DFT results

PBEsol gives Co9AgCu2 in P-1 a volume of 11.1 Å³/atom.

HSE06 predicts that monoclinic ZnN6 in C2, No. 5 (+0.8% biaxial strain in the (010) plane) has a calculated band gap of 5.12 eV.

r²SCAN gives cubic Ti2Ir in Fd-3m, No. 227 (+2.4% biaxial strain in the (111) plane) a lattice constant a of 11.72 Å, a density of 9.521 g/cm³, a mean distance to the nearest neighbour of 2.574 Å, a shortest distance from Ir to its first shell of neighbours of 2.539 Å, a longest distance from Ir to its first shell of neighbours of 2.641 Å and a strain normal to the (111) plane of -2.851 %.

r²SCAN gives tetragonal Co2Pt4AuCu in P4mm, No. 99 (+3% biaxial strain in the (110) plane) a density of states within about 0.2 eV of the Fermi level of 0.727 states/eV per atom, a spin polarisation near the Fermi level of -50.14 %, a largest spin moment on one atom of 2.264 μB, an energy relative to the unstrained cell of 11.30 meV/atom and a mean in-plane stress, positive in tension of 3.838 GPa.

WC gives cubic NbAu7 in Fm-3m, No. 225 a volume of 17.2 Å³/atom.

SCAN predicts that hexagonal PdPtGe in P63mc, No. 186 (-1.2% biaxial strain in the (0001) plane) has a density of states within about 0.2 eV of the Fermi level of 0.318 states/eV per atom.

r²SCAN gives rhombohedral Al2NP in R3m, No. 160 (at 4 GPa) a change in volume of -3.041 %.

PET-MAD-S 1.6 (machine-learned potential) gives GaBN2 in P3m1 an elastic constant C44 of 119.5 GPa, a Poisson's ratio (Hill average) of 0.282, a Vickers hardness (empirical estimate) of 19.73 GPa, a longitudinal speed of sound in a polycrystal of 9.058 km/s, a transverse speed of sound in a polycrystal of 4.991 km/s and an elastic Debye temperature of 808.6 K.

r²SCAN gives trigonal Mg3Cd3S4Se2 in P3m1, No. 156 a volume of 25.2 Å³/atom.

r²SCAN gives orthorhombic Zr2SiGeO8 in Pmma, No. 51 a volume of 10.7 Å³/atom.

HSE06+D3(BJ) predicts that monoclinic TiZr2S5Se in Cm, No. 8 has a calculated band gap of 1.19 eV.

PBEsol predicts that Pt5CuSi in P4/mmm has an energy of formation of -0.33 eV/atom.

OFR2 predicts that hexagonal HfAuZn4 in P6/mmm, No. 191 (-2.4% uniaxial strain along [0001]) has a volume of 15.3 Å³/atom.

r²SCAN predicts that In2CS in I-42d has an energy of formation of -0.02 eV/atom.

SevenNet-l3i5 (machine-learned potential) gives tetragonal SrCaMo2O8 in I-4, No. 82 a volume of 14.5 Å³/atom.

HSE06 gives tetragonal NiAuCuIn in P4222, No. 93 (remark: doubtful: it includes the strain energy of another functional's geometry) an energy of formation of -0.12 eV/atom.

mBEEF gives triclinic C26H8Br2F14N2O4 in P-1, No. 2 (at 0.5 GPa) a calculated smallest direct gap of 2.038 eV.

PET-OMat-S (machine-learned potential) gives tetragonal Ti2Ru4Ni2Al3Si in I4mm, No. 107 (-1% biaxial strain in the (001) plane) an energy relative to the unstrained cell of 3.363 meV/atom and a mean in-plane stress, positive in tension of -4.025 GPa.

LDA gives hexagonal NbPt3S4Se4 in P-6m2, No. 187 a density of states within about 0.4 eV of the Fermi level of 0.599 states/eV per atom.

PET-OMat-S (machine-learned potential) predicts that FeZr2Ga2 in P4/mbm has a lowest optical phonon at the zone centre (negative if imaginary) of 46.32 cm⁻¹.

r²SCAN predicts that rhombohedral InCoF6 in R-3, No. 148 has an energy of formation of -2.44 eV/atom.

HSE06+D3 predicts that C10H6Ga2F4N4 in C2/m has a volume of 12.3 Å³/atom.

PET-MAD-S 1.6 (machine-learned potential) gives Nb3ZnIn2 in P4/mmm (on the lattice of Zr3ZnIn2) an elastic constant C11 of 135.3 GPa, an elastic constant C12 of 33.43 GPa, an elastic constant C13 of 78.82 GPa, an elastic constant C33 of 107.3 GPa and an elastic constant C44 of 49.36 GPa.

r²SCAN gives hexagonal ZrCo6Ge4Si2 in P-6m2, No. 187 (+2% biaxial strain in the (0001) plane) a lattice constant a of 5.074 Å, a lattice constant c of 7.515 Å, a density of 7.843 g/cm³, a mean distance to the nearest neighbour of 2.397 Å, a shortest distance from Zr to its first shell of neighbours of 2.561 Å and a longest distance from Zr to its first shell of neighbours of 3.158 Å.

PBEsol predicts that Ag2B2SSe3 in C2 (C2 order with 33% unlike pairs) (remark: doubtful) has a hole mass (harmonic mean over directions) of 0.693 m_e.

r²SCAN predicts that tetragonal Co2Ag in I4/mmm, No. 139 (remark: doubtful: it relaxed to a cell whose proportions differ from the given one's by over 8%; without LO-TO splitting) has a top optical phonon of 270 cm-1.

PBEsol predicts that tetragonal BaVO2H in P4/mmm, No. 123 has a net moment of 0.37 μB/atom.

r²SCAN gives tetragonal LaRuMnSi2 in I-4m2, No. 119 a longitudinal speed of sound in a polycrystal of 5.844 km/s, a transverse speed of sound in a polycrystal of 3.447 km/s and an elastic Debye temperature of 436.0 K.

SG4 gives tetragonal SnPb2Si13 in P-42m, No. 111 (+2.4% biaxial strain in the (001) plane, other dimensions held) an energy relative to the unstrained cell of 13.76 meV/atom and a mean in-plane stress, positive in tension of 3.880 GPa.

r²SCAN predicts that tetragonal TiRh (-1.5% uniaxial strain along [001]) has a mean Fermi velocity of 3.491 10⁵ m/s, an energy relative to the unstrained cell of 0.931 meV/atom and a uniaxial stress, positive in tension of -1.141 GPa.

PBEsol predicts that monoclinic Mg2WN3 in C2/c, No. 15 has an energy of formation of -0.85 eV/atom.

PBEsol gives hexagonal BaAgP in P63/mmc, No. 194 an energy of formation of -0.78 eV/atom.